{"formula": "Mg6CuGa2", "sg": "P-62m", "case": "neutral Ga vacancy, 27-atom cell", "xc": "DFT (LDA)", "density of states within about 0.4 eV of the Fermi level [states/eV per atom]": 0.354}